Computed values

LaYNi2Ge4 [Amm2], +1.5% biaxial strain in the (001) plane, other dimensions held
functional: r²SCAN
density of states within about 0.2 eV of the Fermi level: 0.434 states/eV per atom
energy relative to the unstrained cell: 5.232 meV/atom
mean in-plane stress, positive in tension: 3.083 GPa

TiNbO4 [I-4m2], +6.75% shear strain between [100] and [001]
functional: LDA
density of states within about 0.2 eV of the Fermi level: 0.704 states/eV per atom
spin polarisation near the Fermi level: 43.88 %
largest spin moment on one atom: 0.288 μB

HfPdCu [I4mm], -0.5% biaxial strain in the (110) plane
functional: HISS
density of states within about 0.2 eV of the Fermi level: 0.262 states/eV per atom
mean Fermi velocity: 7.023 10⁵ m/s
energy relative to the unstrained cell: 0.916 meV/atom
mean in-plane stress, positive in tension: -1.878 GPa

gray As [R-3m], +1.5% uniaxial strain along [11-20]
functional: BLYP
remark: doubtful: the k-mesh, or the interpolation on it, may be too coarse
density of states within about 0.2 eV of the Fermi level: 0.084 states/eV per atom

orthorhombic La3MgS [Pmmm, orthorhombic]
functional: PBEsol
density of states within about 0.2 eV of the Fermi level: 0.990 states/eV per atom
shear modulus (Hill average): 16.20 GPa
Young's modulus (Hill average): 41.50 GPa
Poisson's ratio (Hill average): 0.281
longitudinal speed of sound in a polycrystal: 3.263 km/s
transverse speed of sound in a polycrystal: 1.802 km/s

hexagonal vanadium carbide (VC) [P6_3/mmc, hexagonal], starting prototype: NiAs
functional: PBEsol
density of states within about 0.2 eV of the Fermi level: 0.773 states/eV per atom
mean Fermi velocity: 2.711 10⁵ m/s
energy relative to the Cmcm structure: -168.6 meV/atom

rhombohedral NbPtS2Se2 [R3m, rhombohedral], external pressure of 3 GPa
functional: mBEEF
density of states within about 0.2 eV of the Fermi level: 0.498 states/eV per atom

monoclinic Ge2SnTe4 [C2/m, monoclinic], biaxially strained by -2.4% in the (001) plane, cell otherwise fixed
functional: MS-B86bl
density of states within about 0.2 eV of the Fermi level: 0.374 states/eV per atom

hexagonal Cu6SbSn [P-6m2, hexagonal]
functional: LDA
density of states within about 0.2 eV of the Fermi level: 0.243 states/eV per atom

tetragonal Au6ScZn [P4/mmm, tetragonal], cell parameters taken from TiAu6Zn
functional: vdW-DF-C09
density of states within about 0.2 eV of the Fermi level: 0.535 states/eV per atom

orthorhombic InSc5SnZr [Amm2, orthorhombic]
functional: PBEsol
density of states within about 0.2 eV of the Fermi level: 1.660 states/eV per atom

trigonal C4SiTa2Ti [P3m1, trigonal]
functional: N12-SX
density of states within about 0.2 eV of the Fermi level: 0.338 states/eV per atom

orthorhombic FeNi5 [Cmmm, orthorhombic], uniaxial strain ∥ [001]: +1.5%
functional: PBEsol
density of states within about 0.2 eV of the Fermi level: 0.968 states/eV per atom
spin polarisation near the Fermi level: -66.83 %
largest spin moment on one atom: 2.771 μB
energy relative to the unstrained cell: 1.336 meV/atom
uniaxial stress, positive in tension: 2.783 GPa

rhombohedral Cu2InRhSc4 [R-3m, rhombohedral]
functional: SG4
density of states within about 0.2 eV of the Fermi level: 0.672 states/eV per atom

SbAlB2P4 [P3m1], on the lattice of GaAlB2P4
functional: r²SCAN
density of states within about 0.2 eV of the Fermi level: 0.436 states/eV per atom

orthorhombic Cu3Ga2Ni3 [Pmmm, orthorhombic]
functional: PBEsol
density of states within about 0.2 eV of the Fermi level: 0.350 states/eV per atom

LiBa2AuAs2 [P-6m2]
functional: N12
density of states within about 0.2 eV of the Fermi level: 0.025 states/eV per atom
shear modulus (Hill average): 29.89 GPa
Young's modulus (Hill average): 73.45 GPa
elastic constant C11: 98.41 GPa
elastic constant C12: 29.59 GPa
elastic constant C13: 24.13 GPa

orthorhombic Cu3O5Sr2 [Cmmm, orthorhombic], -2% biaxial strain parallel to (010)
functional: PBEsol
density of states within about 0.2 eV of the Fermi level: 0.305 states/eV per atom
energy relative to the unstrained cell: 5.742 meV/atom
mean in-plane stress, positive in tension: -3.648 GPa

Hf4C2AsSe [P-6m2]
functional: vdW-DF3-opt1
density of states within about 0.2 eV of the Fermi level: 0.333 states/eV per atom

monoclinic Co2Mg3Y2 [C2/m, monoclinic]
functional: r²SCAN
density of states within about 0.2 eV of the Fermi level: 0.684 states/eV per atom

hexagonal AlMg2Ni [P6_3/mmc, hexagonal], uniaxial strain ∥ [1-100]: +0.75%
functional: LDA
density of states within about 0.2 eV of the Fermi level: 0.349 states/eV per atom

Nb2Se3 [P21/m]
functional: TM
density of states within about 0.2 eV of the Fermi level: 0.500 states/eV per atom

monoclinic SSe5SnTi2 [Cm, monoclinic]
functional: rev-vdW-DF2
density of states within about 0.2 eV of the Fermi level: 0.383 states/eV per atom

hexagonal GeMnRu [P6_3/mmc, hexagonal], cell parameters taken from MnCoGe
functional: HISS
density of states within about 0.2 eV of the Fermi level: 0.242 states/eV per atom
spin polarisation near the Fermi level: 23.53 %
largest spin moment on one atom: 3.842 μB